crystal, space group, system, theory, remark, result, observed
tetragonal Ta5As4(110) slab, #87, thickness t = 13.8 Å, PBE, doubtful: it includes the strain energy of another functional's geometry, surface energy 1.00 J/m2, -
monoclinic Pt3TeSSe4, #8, "neutral sulfur-on-selenium antisite defect (site 4 of 4), 27-atom host supercell, chemical potentials taken from the elemental phases", SCAN, doubtful: it includes the strain energy of another functional's geometry, defect formation enthalpy ΔHf 0.02 eV, -
rhombohedral AgCoO2 (silver cobalt oxide), #166, -, PBEsol, -, V/N 10.7 Å3/atom, -
orthorhombic GeSiO4(010) slab, #65, thickness t = 12.3 Å, rigid-ion Morse (force field), -, surface energy 1.85 J/m2, -
rock-salt tantalum carbide(110) slab, -, thickness t = 7.8 Å, r²SCAN, -, mean NN distance 2.142 Å; height difference between the highest and lowest nuclei in the film 6.313 Å; minimum interatomic distance 2.085 Å, -
tetragonal TaTiC2(110) slab, #123, thickness t = 13.3 Å, PET-OMat-S (machine-learned potential), -, surface energy 1.38 J/m2, -
tetragonal NiCo4Hf5, #123, "scandium dopant on a hafnium site (site 3 of 3), doped with 10% scandium", MS2, -, electronic DOS in a window of about ±0.4 eV centered on the Fermi energy 0.607 states/eV per atom; DOS spin polarization near EF 35.64 %, -
monoclinic Ge2SeTe, #8, "neutral tellurium-on-selenium antisite defect (site 2 of 3), periodic cell with 36 atoms", PBEsol, -, calculated maximum bandgap in the neighbourhood of the Fermi energy 0.206 eV; calculated energy gap between occupied and unoccupied states 0.206 eV, -
orthorhombic AlInPAs, #25, -, optB88-vdW, -, V/N 24.7 Å3/atom, -
orthorhombic SnSiO4, #20, -, PBE, -, enthalpy of formation -2.05 eV atom⁻¹, -
trigonal Mo3WS6Se2, #156, "neutral vacant molybdenum site (site 1 of 3), 36-atom host supercell, chemical potentials taken from the elemental phases", PET-OMat-S (machine-learned potential), doubtful: it includes the strain energy of another functional's geometry, defect formation enthalpy ΔHf 6.05 eV, -
monoclinic Zn5Se2Te3, #8, "aluminum dopant on a zinc site (site 1 of 5), 1 of 15 replaced", PBE, -, energy of substitution 1.04 eV, -
monoclinic SiGe(001) slab, #12, "H-passivated thin film, t = 6.7 Å", r²SCAN, doubtful: it includes the strain energy of another functional's geometry, surface energy referenced to the bulk and molecular H2 0.347 J/m2, -
tetragonal Y2Si3N4O3(100) slab, #113, thickness t = 11.5 Å, HSE06@PBE, -, calculated bandgap 2.87 eV, -
B11 AgZr, #129, "indium dopant on a silver site, 1 of 16 replaced", MACE-MPA-0 (machine-learned potential), doubtful: it relaxed to a cell whose proportions differ from the given one's by over 8%, energy of substitution 0.11 eV, -
tetragonal AlNaGe, #129, "tin dopant on a germanium site, 1 of 8 replaced", PBE, -, electronic DOS in a window of about ±0.4 eV centered on the Fermi energy 0.174 states/eV per atom, -
ThCu2Si2, I4/mmm, "La substituting for Th, 1 in 5", MACE-MPA-0 (machine-learned potential), -, energy of substitution -0.11 eV, -
hexagonal FePd (iron palladium), #194, "neutral vacant iron site, periodic cell with 36 atoms", PBEsol, -, electronic DOS in a window of about ±0.4 eV centered on the Fermi energy 0.925 states/eV per atom; DOS spin polarization near EF -59.85 %; total magnetic moment per cell 54.33 Bohr magnetons; largest on-site spin moment 2.913 Bohr magnetons, -
wurtzite InN, P63mc, -, HSE06, -, calculated bandgap 0.60 eV, band gap = 0.7 eV (approximate)
cubic H4NBr(110) slab, #215, thickness t = 5.6 Å, PBEsol, -, EA 1.85 eV, -
monoclinic Ta2LuYO8, #3, "neutral lithium interstitial, periodic cell with 24 atoms", PBEsol, -, total magnetic moment per cell 1 Bohr magnetons; largest on-site spin moment 0.343 Bohr magnetons, -
ZnGeN2, R3m, -, MACE-MPA-0+D3(BJ) (machine-learned potential), -, enthalpy of formation -0.16 eV atom⁻¹, -
rhombohedral PtTe, #166, "nanosheet, layer count 1", PBE+D3(BJ), -, enthalpy of formation -0.10 eV atom⁻¹, -
MoIrCuAl6, I4mm, -, LDA, -, electronic DOS in a window of about ±0.2 eV centered on the Fermi energy 0.407 states/eV per atom, -